First-principles data

With r2SCAN ΔSCF on r2SCAN+rVV10 geometries, we obtain for a surface O atom (bonded to Si, and to Hf of the adsorbate; level with the adsorbate-free surface's top heavy atom) beside the adsorbed product of the step O-H* + Hf(NEtMe)4 → O-Hf(NEtMe)3* + HNEtMe on (OH + H)/Si(100)-(2×1) (one pair per dimer, all OH on one side of the row) (coverage 0.85 per nm²) (remark: its lab check passed, but had no case like this; the product may have lower forms) a binding energy E_b of the oxygen 1s level with respect to the vacuum level of the surface without adsorbates (calibrated to one measured line) of 535.19 eV. Calculations on interstitial hydrogen in amorphous indium gallium zinc oxide (In:Ga:Zn = 10:1:1) with r²SCAN (remark: a learned potential made the glass; the activation energy is too high, to judge by measurements) yield a σ(E_m) for long-range migration from the deepest site, over samples, q = +1 of 0.15 eV. Calculations on polar orthorhombic HfO2 (space group 29) with cation-site Mg at 3.12% and compensating O vacancies on 1.56% of the O sublattice ((001) film at -2% biaxial strain, one quasi-random Hf31MgO63 cell, single domain, axis 1 the long one and 3 along the polarization as counted from fluorite) with r²SCAN (remark: not checked against measurements) yield a d33,eff of a clamped film along the film normal of -1.12 pm/V. Calculations on the reaction O-H* + Hf(NEt2)4 → O-Hf(NEt2)3* + HNEt2 (first ligand exchange) on α-phase Al2O3(0001) surface after hydroxylation, with an areal density of bridging OH of 15.3 nm⁻² (1.37 nm² cell) with RPBE//r2SCAN+rVV10 (remark: not checked against measurements; includes a rearrangement after desorption; other bonds change too) yield an E_des (product) of -2.39 eV. Calculations on the reaction Hf(N(CH3)2)2* + H* → Hf(N(CH3)2)* + HN(CH3)2* on Si-terminated HfSi(210) (axes b < c < a) with harmonic transition-state theory on r2SCAN+rVV10//rev-vdW-DF2 (remark: the same calculation in rev-vdW-DF2 missed its lab check on barriers; no saddle was found on the path) yield a log10 of the reverse reaction rate per site in s⁻¹ at unit coverages and 300 °C of 8.0. Calculations on Sc substituting for Ga in GaInZnO4 in R3m, rhombohedral (ordered model, neutral) with HSE yield a smallest eigenvalue of the on-site force-constant matrix of Sc of 17.8 eV/Å², a Sc self-force constant in the principal direction of intermediate stiffness of 22.2 eV/Å² and a Sc self-force constant along the stiffest principal axis of 22.2 eV/Å². With ωB97X-D3(BJ), we obtain for gaseous CF2I2⁻ (doublet, anion of: difluorodiiodomethane) a lowest Hirshfeld spin population (N_α − N_β) on one I atom of 0.36 and a maximum Hirshfeld spin population on a single I atom of 0.37. With r2SCAN+rVV10, we obtain for a single Al adatom on freestanding graphene with one C vacancy, lattice expanded 2% in both in-plane directions (where it lands, in a periodic sheet of 71 atoms) a work function on the adatom side of the sheet of 4.59 eV.